DFT results

W3RhAl4 (space group Cmmm) by DFT-LDA → ΔHf -0.2 eV per atom